a-Ta₂O₅ (4.7 OH nm⁻²) with adsorbed Mo(CO)₅ formed from Mo(CO)₆ by release of CO, reaction Mo(CO)5* + H2 → Mo(CO)5(H2) (which leaves the surface), 1.27 nm² cell; r²SCAN+rVV10 (remark: one patch of a glass that a learned potential made; the slab has a lower form); dTS(Mo–H) of the bond formed in the reaction: 2.51 Å; dTS(Mo–O) of the bond cleaved in the reaction: 2.98 Å; TS imaginary frequency (lower bound): 140 cm^-1; ΔE_ZPE of the transition state with respect to the isolated reactants: 0.03 eV
MoCl₅-reacted AlN(0001) (N-H* → N-MoCl₄*, HCl byproduct) with an initial termination of NH₂ on 3/4 and NH₃ on 1/4 of the top Al sites, reaction MoCl4* + H2 → MoHCl3* + HCl, 1.00 nm² cell; r²SCAN+rVV10 (remark: the polar slab has an unscreened field; the precursor's own reaction is doubtful); dTS(Mo–H) of the bond formed in the reaction: 2.13 Å; transition-state distance of the cleaved H-H bond: 0.79 Å; dTS(Mo–Cl) of the bond cleaved in the reaction: 3.66 Å; TS imaginary frequency (lower bound): 246 cm^-1; ΔE_ZPE of the transition state with respect to the isolated reactants: 0.10 eV